crystal; symmetry; case; theory; aluminum-27 nuclear quadrupole coupling eQV_zz/h [MHz]; site spin magnetisation (Voronoi-cell integration) [electrons]
alpha-Al2O3; R-3c; Hf replacing Al neighboring F replacing O, charge -1, spin 1/2, about C1 symmetry, nucleus: Al with 5 O at 1.89 to 2.05 Å, 3.05 Å from the atom with the most spin; DD-PBE0 on HSE06 geometries; -10.0; -0.009
wurtzite AlN; P63mc; Cd on Al's site, charge 0, spin 1/2, about C3v symmetry, nucleus: Al with 4 N at 1.89 to 1.90 Å, 2.8 Å from the atom with the most spin; DD-PBE0 on HSE06 geometries; 1.39; -0.003